Calculated properties

Within r²SCAN+U, Li2VF6 (P42/mnm) is found to have a calculated minimum direct energy gap of 1.51 eV. Within r²SCANh, Mg2GeS4 (Pnma) is found to have a calculated minimum direct energy gap of 3.60 eV, a calculated fundamental gap including spin–orbit effects of 3.48 eV, a mass per unit volume of 2.89 g/cc and an energy above the convex hull of competing phases of -38 meV atom⁻¹. Re(NH3)2O(OH)2·2H2O (P21/c) was studied in DFT-HSE06, where its calculated minimum direct energy gap equals 2.05 eV. Within DFT-HSE06, Zn3InAsTe3 (Pmm2) is found to have a calculated minimum direct energy gap of 1.68 eV.